| Formula | Space group | Case | Method | Result |
|---|---|---|---|---|
| Ta4Nb2C3 | P3m1 | - | PBEsol+DMFT | maximum long-time d-shell magnetic moment in the paramagnetic phase 0.055 μB; largest equal-time local magnetic moment of any d shell 1.680 μB; effective mass enhancement 1.029 |
| Cd5SeTe4 | I-4 | - | MACE-MPA-0 (machine-learned potential) | lowest q = 0 optical phonon frequency ν$_{opt}$ (minus sign if imaginary) 40.59 cm^-1 |
| NiCo2HfO6 | R3 | +2.4% biaxial strain in the (0001) plane | DFT-r2SCAN | magnetization M 0.2 Bohr magnetons per atom |
| Ag5Al2 | I4/mmm | - | DFT-PBEsol | bulk modulus K 117 GPa |
| Ni4IrCu2 | C2/m | - | DFT (LDA) | calculated VBM–CBM gap 0.0 eV |
| monoclinic nickel tungstate | - | (010) biaxial strain, ε = +1% | DFT-PBEsol | strong-absorption edge at α = 10 × 10⁴ cm⁻¹ 2.292 eV; reflectivity at 589 nm 29.09 %; real part of the complex refractive index at 589 nm 3.308; k at 589 nm 0.321; real part of the complex refractive index at 193 nm 1.756; k at 193 nm 1.154 |
| tetragonal Sn$_2$PbBi$_2$ | I4/mmm, no. 139 | - | DFT-r2SCAN | mass per unit volume 9.018 g/cc; mean nearest-neighbour (NN) spacing 3.222 angstrom; lattice parameter a 4.345 angstrom; c-axis lattice parameter 16.83 angstrom; average Pb-site bond length (8 nearest neighbors) 3.474 angstrom |
| cubic Mg$_6$SnSiNF | F-43m, no. 216 | - | DFT-r2SCAN | bulk modulus K 71 GPa |